Calculated properties

amorphous InGaZnO4 of low density (4.75 g/cm³), Ga atom (with a share of the trapped electrons; neighbours O at 1.77, 1.89, 1.90 and 1.92 Å; nearest metal Ga at 2.70 Å; 2.16 Å from the defect) at an O vacancy (charge 0; the missing O was bonded to 1 In, 2 Ga and 1 Zn; nearest metals Ga at 1.6 Å, In at 2.1 Å, Ga at 2.2 Å, Zn at 2.5 Å and Ga at 2.9 Å) by r2SCAN ΔSCF (remark: not checked against measurements; a learned potential made the glass) => Ga 2p chemical shift in binding energy, referenced to the average of all Ga sites in the defect-free film -0.39 eV
α-cristobalite SiO2(101) with 4.9 single silanols per nm², reaction O-H* + TiBr4 → O-TiBr3* + HBr (first ligand exchange), 1.63 nm² cell by transition-state theory on HSE06-D3(BJ)//r2SCAN+rVV10 with a ωB97M-V cluster correction (remark: r2SCAN+rVV10 missed its lab check on barriers) => log10 of the rate constant (s⁻¹) for reaction from the adsorbed state at 300 °C 6.5, log10 of the rate constant (s⁻¹) for reaction from the adsorbed state at 400 °C 7.3
Si(nPr)(OMe)3 adsorbed on bare Mo(110), coverage 0.65 per nm², reacted: split into SiC5H13O2 (on Mo) and CH3O (on Mo), 1 Si-O bond opened by r2SCAN+rVV10 (remark: this method missed its lab check; other products may be lower) => reactive adsorption energy from the gas (negative if exothermic) -2.48 eV
pristine Ru(0001), band of the rock of CH3 bonded to N (mixed with the antisymmetric N-C stretch of CH3 bonded to N; the 2nd highest in wavenumber of 4 such; 13 modes per cell) at the reacting site after the step Hf(NMe2)4 → Hf(NMe2)3* + NMe2*, 1.0 nm² per periodic cell by rev-vdW-DF2 (remark: not checked against measurements; the product may have lower forms) => per-cell infrared absorption intensity for light polarized normal to the surface 4.9 km/mol
Σ41 (443)[1-10] symmetric tilt grain boundary in CsCl-type RuAl by DFT (r2SCAN) (remark: not checked against measurements) => interfacial energy of the grain boundary 1.522 J m⁻², excess volume per area, ΔV/A 0.32 Å
cubic diamond (C), substitutional Ca atom, [defect] = 1×10²⁰ cm⁻³, q = -2, ignoring scattering from mobile carriers by HSE06 (partly with r2SCAN force constants) + T-matrix and Boltzmann transport (remark: the same calculation in r2SCAN missed its lab check on dopants that give free carriers; from a small supercell, whose images affect the defect strongly) => suppression of the phonon thermal conductivity at 300 K 81 %, 1/κ_defective − 1/κ_pristine at 300 K 1.6 m K/kW
Si(100)-(2×1), with one Br on each dimer atom by r2SCAN+rVV10 (remark: a thin slab's edges, which may be those of its other face) => valence band maximum relative to vacuum -5.89 eV, conduction band edge energy on the absolute vacuum scale -4.67 eV
non-crystalline HfO2 with 6.7 surface OH groups per square nanometer, reaction O-H* + HfCp2Cl2 → O-Hf(C5H5)Cl2* + CpH (HfCp2Cl2 = dichlorobis(cyclopentadienyl)hafnium) at a full inhibitor layer of acetylacetone (enol) (bound by Hacac + OH* → C5H7O2* + H2O; 3.3 per nm²), less one molecule per cell,, 1.19 nm² supercell, gas pressure 10 Pa by transition-state theory on ωB97M-V//r2SCAN+rVV10 (remark: not checked against measurements; from a constrained structure, not a true saddle; one patch of a glass that a learned potential made; with estimated vibrations) => base-10 logarithm of the per-site net rate in s⁻¹ at 150 °C, assuming no competing reactions -26.7, base-10 logarithm of the per-site net rate in s⁻¹ at 250 °C, assuming no competing reactions -22.0, base-10 logarithm of the per-site net rate in s⁻¹ at 350 °C, assuming no competing reactions -18.8